[DFT (r2SCAN)] Ti at the fcc Cu Σ7 (321)[-111] symmetric tilt GB, one impurity atom per 0.96 nm² (remark: this method missed its lab check): energy change on moving the solute from a substitutional site in bulk Cu to the most stable segregation site = -0.58 eV